When Tc₂P₃(100) in C2/m, monoclinic (5.1-Å-thick slab) is calculated with r2SCAN, the surface energy σ is 1.1 J m-2.

When Pd₅Se₄(010) in P2₁/c, monoclinic (4.6-Å-thick slab) is calculated with PET-OMAD-S (machine-learned potential), the surface energy σ is 0.8 J m-2.

When ilmenite-type SnCaO₃(112̄0) (11.0-Å-thick slab) is calculated with PBEsol, the surface energy σ is 1.2 J m-2.

When orthorhombic Mo₂C(110) (3.7-Å-thick slab) is calculated with HISS (remark: doubtful: it includes the strain energy of another functional's geometry), the surface energy σ is 3.1 J m-2.